triclinic CuMnCl3I in #1 / r2SCAN / net moment: 0.67 μB/atom
rhombohedral SiSb in #160 / HSE12 / calculated band gap: 0.72 eV